First-principles data

Task: estimate the r²SCAN+rVV10 result for the band of the Si-O stretch of O bonded to Hf and Si (mixed with the Hf-O stretch of O bonded to Hf and Si; one mode per cell) at the reacting site before the step O-HfCl2(OH)* + H2O → O-HfCl(OH)2* + HCl (earlier: HfCl4 binds at O-H and loses Cl as HCl, then H2O replaces the grafted group's Cl with OH, releasing HCl) on α-cristobalite SiO2(101) surface with 4.9 single silanol groups per nm² (simulation cell of 1.6 nm²) (remark: such values missed their lab check in r2SCAN+rVV10).
Answer: harm. freq. 1016 cm^-1 and harmonic wavenumber after deuteration (H → D) 1024 cm^-1

Q: What does r²SCAN+rVV10 give for the band of the symmetric N-H stretch of NH2 bonded to Si (one mode per cell) at the reacting site after the step N-H* + HfI4 → N-HfI3* + HI on NH2/NH-terminated β-Si3N4(0001) (6.0 NH2 nm⁻², 6.0 NH nm⁻²) (simulation cell of 1.5 nm²) (remark: such values missed their lab check in r2SCAN+rVV10; the product may have lower forms)?
A: The harm. freq. is 3498 cm^-1, the 0→1 transition wavenumber (Morse oscillator estimate) is 3341 cm^-1 and the harmonic wavenumber after deuteration (H → D) is 2530 cm^-1.